Formula & Symmetry & Case & Functional & Remark & Result \\
\hline
La3AgAl3Ge2 & P-62m & - & HISS+SOC & - & density of states within about 0.2 eV of the Fermi level 0.391 states/eV per atom \\
MgSiAs2 & Cm & - & HSE06 & - & mean electron mass 0.28 m_e \\
PRhF6 & R-3 & - & SevenNet-0 (machine-learned potential) & - & volume 12.8 Å³/atom \\
NiZnP & P4/nmm, tetragonal & - & HSE06 & without LO-TO splitting & top optical phonon 396 cm-1 \\
AlGaSb$_{2}$ & R3m, rhombohedral & - & WC & - & volume 28.8 Å³/atom \\
CuGeSbTe & R3m, rhombohedral & +2.4% shear, axes [0001] and [11$\bar{2}$0] & LDA & - & density of states within about 0.2 eV of the Fermi level 0.214 states/eV per atom; mean Fermi velocity 4.988 10⁵ m/s \\
Sn$_{2}$Nb$_{3}$Hf & Amm2, orthorhombic & - & optB88-vdW & - & density of states within about 0.2 eV of the Fermi level 0.706 states/eV per atom \\
FeB-type zirconium monosilicide & - & - & HSE06 & - & density of states within about 0.2 eV of the Fermi level 0.186 states/eV per atom \\
rubidium(I) oxide (Rb$_{2}$O) & P$\bar{3}$m1, trigonal & - & r2SCAN & doubtful: it includes the strain energy of another functional's geometry & energy relative to the Fm-3m structure 46.40 meV/atom \\
Mo2ZrS3Te3 & P3m1 & on the lattice of Hf2ZrS3Te3 & rVV10 & - & density of states within about 0.2 eV of the Fermi level 0.472 states/eV per atom; spin polarisation near the Fermi level 49.43 %; largest spin moment on one atom 1.813 μB \\
NiMnTaTi & F$\bar{4}$3m, cubic & (001)-plane biaxial strain: +1%, cell clamped out of plane & HSE06 & without LO-TO splitting & top optical phonon 260 cm-1 \\
Sr2HFCl2 & P-4m2 & - & optPBE-vdW & - & lowest optical phonon at the zone centre (negative if imaginary) 100.3 cm⁻¹ \\
Sn$_{2}$Zn$_{4}$CdMg$_{5}$ & I4/mmm, tetragonal & biaxially strained by +0.8% in the (001) plane & HSE06 & - & volume 20.3 Å³/atom \\
Al$_{3}$GaSbAs$_{3}$ & R3m, rhombohedral & -3.6% [1$\bar{1}$00] uniaxial strain, lateral dimensions fixed & HSE06 & - & calculated smallest direct gap 1.327 eV; energy relative to the unstrained cell 13.64 meV/atom; uniaxial stress, positive in tension -5.076 GPa \\
CuHf & P4/nmm, tetragonal & - & HISS & - & volume 17.0 Å³/atom \\
Al$_{3}$GaAs$_{3}$P & R3m, rhombohedral & - & r2SCAN & - & lowest optical phonon at the zone centre (negative if imaginary) 97.06 cm⁻¹; mean lattice thermal conductivity at 300 K 42.34 W/(m K); lattice thermal conductivity across the c axis at 300 K 40.74 W/(m K); lattice thermal conductivity along the c axis at 300 K 45.54 W/(m K); mean lattice thermal conductivity at 300 K with a single isotope of each element 43.14 W/(m K) \\
Al$_{5}$GaN$_{5}$As & Cm, monoclinic & - & r2SCAN & - & volume 12.1 Å³/atom \\
Pd$_{2}$NiTi$_{2}$ & Cm, monoclinic & - & PBEsol & - & longitudinal speed of sound in a polycrystal 5.217 km/s; transverse speed of sound in a polycrystal 2.202 km/s; elastic Debye temperature 306.8 K \\
B$_{3}$N$_{2}$P & I$\bar{4}$m2, tetragonal & - & GAM & - & volume 7.7 Å³/atom \\
n = 3 Ruddlesden–Popper Ti$_{3}$Sr$_{4}$O$_{10}$ & - & biaxially strained by +0.5% in the (001) plane & r2SCAN+D3(BJ) & - & energy relative to the unstrained cell 0.660 meV/atom; mean in-plane stress, positive in tension 1.676 GPa \\
SnInCu & P2$_{1}$/m, monoclinic & - & optB86b-vdW & doubtful: it includes the strain energy of another functional's geometry & energy of formation 0.01 eV/atom \\
Mg$_{4}$SrSO$_{4}$ & C2/m, monoclinic & - & r2SCAN & - & highest zone-centre vibration of the computed cell 524.0 cm⁻¹ \\
Cs2PdClBr3 & Amm2 & - & GW (G₀W₀@r2SCAN) & - & calculated smallest direct gap 4.028 eV \\
Ga3SbNAs3 & Amm2 & - & r2SCAN & - & density 5.538 g/cm³; mean distance to the nearest neighbour 2.285 Å; lattice constant a 3.873 Å; lattice constant b 7.798 Å; lattice constant c 11.31 Å; mean distance from the Sb site to its 4 nearest neighbours 2.667 Å \\